ordered Mg$_{0.2}$Zn$_{0.8}$S (210) in I-4 was studied in r2SCAN, where its surface energy equals 0.6 J/m2.
Fe$_{3}$Co$_{7}$ (510) in C2/m was studied in r2SCAN, where its work function equals 4.8 eV.